* amorphous SiO2 with a surface OH density of 4.1 nm⁻², band of the O-H stretch of hydrogen-bonded OH bonded to Si (the 2nd highest in wavenumber of 3 such; one mode per cell) at the reacting site before the step O-H* + O-SiMe2(NMe2)* → (O)2SiMe2* + HNMe2 (earlier: SiMe2(NMe2)2 binds at O-H and loses NMe2 as HNMe2), computational cell 1.5 nm² in area: r2SCAN+rVV10 (remark: such values missed their lab check in r2SCAN+rVV10; one small patch, and a learned potential made the glass) ω_harm 3451 cm^-1, harmonic wavenumber after deuteration (H → D) 2516 cm^-1
* Si(111):H with one H on every atop site, band of the symmetric C-H stretch of CH3 bonded to N (3 modes per cell) at the reacting site after the step Si-H* + Hf(NEtMe)4 → Si-Hf(NEtMe)3* + HNEtMe, computational cell 1.2 nm² in area: rev-vdW-DF2 (remark: the product may have lower forms) intensity-weighted mean harmonic frequency 2857 cm^-1